Crystal & Space group & System & Theory & Calculated direct band gap [eV] \\
\hline
carbon bisulfide & P4$_2$/mnm, no. 136 & at p = 2 GPa & B3LYP & 3.652 \\